Computed values

Q: What does HSE06 ΔSCF on r2SCAN+rVV10 geometries give for a surface Mg atom (bonded to H and 5 O; level with the adsorbate-free surface's top heavy atom) beside intact adsorbed SiH2(NEt2)2 on bare, unpassivated (100) MgO (0.57 nm⁻² coverage) (remark: its lab check passed, but had no case like this; its calibration, in a metal, may not carry over)?
A: The Mg 2p3/2 core ionization energy (relative to the vacuum level of the surface with no adsorbate, calibrated using one experimental peak) is 53.73 eV.

Task: estimate the r2SCAN on HSE06 geometries result for Cl on O's site next to Ta on Zr's site in monoclinic ZrO2 [P21/c] (charge 0, spin 1, on the O site with 3 Zr at a mean 2.09 Å, about C1 symmetry, nucleus: Zr with 6 O at 2.03 to 2.26 Å and 1 Cl at 2.61 Å, 3.63 Å from the atom with the most spin) (remark: hardly checked against measurements for such a metal; the isotropic part lacks core polarization; in a test radical the isotropic part was over 25% off the all-electron value).
Answer: ⁹¹Zr anisotropic hyperfine coupling constant b (A∥ = a + 2b) -0.45 MHz

Task: estimate the HSE06-D3(BJ)//r2SCAN+rVV10 result for the etch step (*Si)SiCl3 + HCl(g) → *SiH + SiCl4(g) (HCl breaking the last Si-Si back bond; once the site has reacted with 2 HCl) on Si₀.₅Ge₀.₅(100)-(2×1):Cl (one Cl per dimer atom) (reactant geometry at the Si center: r(Si-Cl) = 2.04, 2.04, 2.04 Å, r(Si-Si) = 2.38 Å, the 2.38 Å bond dissociates, in-plane cell area 1.22 nm²) (remark: r2SCAN+rVV10 missed its lab check on barriers; a higher saddle may lie on the way; a lower path may exist; includes the strain of a crowded layer; one random arrangement of the alloy).
Answer: activation energy E_a with respect to the adsorbed reactant state 2.00 eV, transition-state energy minus the sum of the isolated reactant energies 1.82 eV and effective barrier (largest energy rise from an earlier to a later state along the pathway, including desorption) 2.00 eV

Q: What does DFT-PBEsol give for a single Mn adatom on θ-TaN(0001), with a full layer of NH in the places of the next N (unreacted with the surface) (remark: the same calculation in r2SCAN+rVV10 missed its lab check; rests on an intact structure that is metastable against reacting with the surface; an idealized termination)?
A: The −E_ads, relative to the free atom (positive for stable adsorption) is 2.99 eV.

Q: What does DFT-r2SCAN give for an In atom (bonded to 5 O; 2.48 Å from the defect) at an O vacancy (charge +2; the missing O was bonded to 3 In and 1 Zn; nearest metals In at 2.3 Å, In at 2.5 Å, In at 2.6 Å, In at 2.8 Å and Zn at 2.9 Å) in indium zinc oxide (amorphous, 2 In per 1 Zn) (remark: such values missed their lab check, which had only other elements; a learned potential made the glass; includes a lasting rearrangement of the glass)?
A: The ¹¹⁵In nuclear quadrupole coupling constant (C_Q) is -187 MHz and the η (EFG) is 0.22.

Q: What does r2SCAN+rVV10 give for Sb_2 on the Ru(0001) surface with θ_H = 1 ML in fcc hollows (lowest-energy structure found, unreacted with the surface) (remark: this method missed its lab check)?
A: The per-atom atomization energy of the supported cluster, to free atoms and the bare surface is 3.34 eV.

Task: estimate the rev-vdW-DF2 result for the band of the symmetric C-H stretch of CH3 bonded to N (one mode per cell) at the reacting site after the step SiMe3(NMe2) → SiMe3* + NMe2* on bare Mo(110) (1.1 nm² cell) (remark: not checked against measurements; the product may have lower forms).
Answer: infrared intensity per cell for polarization perpendicular to the surface 1.1 km/mol

Q: What does rev-vdW-DF2 give for the band of the O-H stretch of weakly hydrogen-bonded OH bonded to two Zn (the higher in wavenumber of 2 such; one mode per cell) at the reacting site before the step O-MoO2Cl* + H2O → O-MoO2(OH)* + HCl (earlier: MoO2Cl2 binds at O-H and loses Cl as HCl) on amorphous InGaZnO4 with 6.9 OH per nm² (1.2 nm² cell) (remark: such values missed their lab check in r2SCAN+rVV10; one small patch, and a learned potential made the glass)?
A: The harmonic vibrational frequency is 3599 cm⁻¹.

Task: estimate the r2SCAN+rVV10 on rev-vdW-DF2 geometries result for an ordered monolayer of the thiol C12H10S (R-SH → RS* + H*, R = biphenyl-4-yl, H* on a surface anion) on pristine (101̄0) face of GaN (remark: this kind of calculation missed its lab check).
Answer: optimal packing density among 2.43, 3.04 and 4.06 (lowest energy per molecule) 2.43 molecules/nm²

Task: estimate the PBEsol ΔSCF on r2SCAN+rVV10 geometries result for a Cl atom (in Cl4Ta; bonded to Ta; accepting an H bond from O) of the adsorbed product of the step O-H* + TaCl5 → O-TaCl4* + HCl on amorphous HfO2 with 6.7 OH per nm² (coverage 0.84 per nm²) (remark: not checked against measurements; one small patch, and a learned potential made the glass; the product may have lower forms).
Answer: Cl 2p3/2 binding energy shift with respect to the mean Cl bonded to Ta in the free TaCl₅ molecule (5 atoms) -3.23 eV

Task: estimate the DFT-HSE06 result for interstitial Pt in zinc-blende GaP [F-43m] (remark: a lower state may be missing; this method missed its lab check on levels).
Answer: emission bandwidth at room temperature for electron capture by a center of charge +1 0.28 eV

Task: estimate the r2SCAN+rVV10 result for the reaction AlMe2* → AlMe* + Me* (further dissociation; following AlMe3 → AlMe2* + Me*; the grafted Al is bonded to three N and one Si of the surface) on bare β-Si3N4(0001) (1.50 nm² supercell) (remark: not checked against measurements; a ligand had already left the adsorbed group, unlike in the equation; the starting fragment isn't quite the equation's).
Answer: ΔE_rxn 0.31 eV and reaction energy (to the product, at the best site found) -1.25 eV

Q: What does PBE0-D3(BJ)/SMD//B3LYP-D4 give for the aqueous cleavage of the Si-Ge bond of SiH2(OH)-GeH3 (a cluster model of SiGe) by water (helped by NH3) (3 further explicit waters, etchant at 1 mol/L, associative path) (remark: this method missed its lab check; the change with temperature is unreliable; ωB97M-V's barriers for Ge and SiGe are far above those from measured etch rates)?
A: The log10(k_Eyring/s⁻¹) per bond at 80 °C with 1 mol/L etchant is 4.8.

Q: What does DFT-r2SCAN give for an O atom (bonded to 1 Ga and 3 Zn; 3.19 Å from the defect) at an O vacancy (charge 0; the missing O was bonded to 2 Ga and 1 Zn; nearest metals Zn at 1.5 Å, Ga at 1.9 Å, Ga at 2.4 Å, Ga at 2.9 Å and Zn at 3.2 Å) in gallium zinc oxide (amorphous, 1 Ga per 2 Zn) (remark: such values missed their lab check; a learned potential made the glass; includes a lasting rearrangement of the glass)?
A: The NQCC C_Q for ¹⁷O is -2.13 MHz and the η (EFG) is 0.70.

Q: What does RPBE give for nickel segregated at the Cu(111)∥N-terminated wz-AlN(0001̄) coincidence interface (one solute atom per 0.72 nm², with AlN strained -2.2% and -2.2% to fit a 13:9 surface-cell match at 13.9° rotation) (remark: not checked against measurements; an idealized interface, with no sites tried inside the AlN; the cell's two interfaces act on each other across the thin layer)?
A: The E_seg,min (from a bulk Cu substitutional site, negative if bound) is -0.04 eV.

Task: estimate the LAK on r2SCAN geometries result for an O atom (bonded to 1 In, 1 Ga and 2 Zn; 3.31 Å from the defect) at an O vacancy holding two H (charge +2; as one H on metal and a hydroxyl; the missing O was bonded to 1 In and 2 Zn; nearest metals Zn at 1.9 Å, Zn at 2.0 Å, In at 2.1 Å, In at 3.3 Å and Ga at 3.4 Å) in amorphous indium gallium zinc oxide with an atomic ratio of In:Ga:Zn = 3:1:2 (remark: such values missed their lab check; a learned potential made the glass).
Answer: NQCC C_Q for ¹⁷O 1.59 MHz

Q: What does DFT-HSE06 give for Hf-site Cu (CuHf) in zircon-type HfSiO₄ (charge -1, spin 1, about C2v symmetry, nucleus: Si with 4 O at 1.63 Å, 3.39 Å from the atom with the most spin, mean of 2 alike)?
A: The N↑ − N↓ in the atom's Voronoi cell is 0.003 electrons, the PAW-sphere p spin population of the atom is 0.002 electrons and the d contribution to the site's PAW-sphere spin magnetisation is 0.002 electrons.

Q: What does r2SCAN with semicore states give for a Ga atom (bonded to 4 O at 1.81 to 1.88 Å) (the higher in coupling of 2 such) in amorphous indium gallium zinc oxide with an atomic ratio of In:Ga:Zn = 3:2:1 (defect-free, melt-quenched sample 4) (remark: such values missed their lab check; a learned potential made the glass)?
A: The ⁷¹Ga quadrupole coupling constant (C_Q) is 13.7 MHz.

Q: What does DFT-r2SCAN give for SiC [P63mc] (6H polytype, in shear on (0001) along [2-1-10], other stresses relaxed) (remark: not checked against measurements; the crystal gives way abruptly)?
A: The engineering shear strain γ at the ideal shear strength is 31.5 %.

Task: estimate the r2SCAN with half a core hole result for an O atom (of a hydroxyl; neighbours Ga at 1.88 Å (which has 4 O), In at 2.22 Å (5 O); H at 0.978 Å; 0.98 Å from the defect) at interstitial H (charge +1; as a hydroxyl; nearest metals Ga at 2.3 Å, Zn at 2.5 Å, In at 2.6 Å, Ga at 3.0 Å and In at 3.2 Å) in amorphous indium gallium zinc oxide with an atomic ratio of In:Ga:Zn = 2:3:1 (broadening width 1 eV, energies corrected to reproduce the experimental peak in ZnO) (remark: not checked against measurements; a learned potential made the glass).
Answer: O K-edge absorption cross section at the 1st of 2 peaks 1.40 Mb and O K-edge absorption cross section at the 2nd of 2 peaks 0.44 Mb

Q: What does harmonic transition-state theory on r2SCAN+rVV10//rev-vdW-DF2 give for the reaction Cu(hfac)(cod)* → Cu(cod)* + hfac* on Al-terminated θ-CuAl2(001) precovered with 3.8 CH3 per nm² (1.83 nm² cell, cod: 1,5-cyclooctadiene, hfac: hexafluoroacetylacetonate) (remark: the same calculation in rev-vdW-DF2 missed its lab check on clean surfaces' barriers; the surface itself rearranges; a bond is so stretched that an adsorbate may be little more than its pieces; an adsorbed state may be short-lived; it may split as it lands; the search may have missed a lower arrangement of the layer; may be too fast, as any rise to the separated fragments isn't counted)?
A: The log10 k_f(200 °C) in s⁻¹ is 5.9, the log10 k_f(300 °C) in s⁻¹ is 7.1 and the log10 k_f(400 °C) in s⁻¹ is 8.0.

Task: estimate the DFT-PBEsol result for the step running along the [1̄11] direction on the (211) facet of cubic W [Im3̄m] (mean for W atoms coordinated by 8 atoms within 3.28 Å, non-reconstructed (523) vicinal with single-height steps separating terraces of width 11.2 Å).
Answer: outward relaxation perpendicular to the vicinal surface relative to the bulk-terminated position -0.17 Å, average bond length change relative to bulk -2.7 % and occupied d-band center relative to the Fermi level -2.23 eV

Q: What does DFT-PBEsol give for the band of the C-C stretch of CH bonded to two C and Hf (the lower in wavenumber of 2 such; 2 modes per cell) at the reacting site before the step O-Hf(C5H5)2Cl* + H2O → O-Hf(C5H5)2(OH)* + HCl (earlier: HfCp2Cl2 binds at O-H and loses Cl as HCl) on hydroxylated (101) face of α-cristobalite SiO₂ with 4.9 OH nm⁻² present as single silanols (cell area 1.6 nm²) (remark: not checked against measurements)?
A: The infrared intensity per cell for polarization perpendicular to the surface is 1.5 km/mol.

Task: estimate the PBEsol on r2SCAN geometries result for dissolved Mg in V2N [P-31m] (rich limits set by the pure elements or spontaneous vacancies, ignoring other compounds) (remark: not checked against measurements).
Answer: equilibrium E_a for interstitial diffusion from the ground-state site, V-rich 5.91 eV and equilibrium E_a for interstitial diffusion from the ground-state site, N-rich 7.60 eV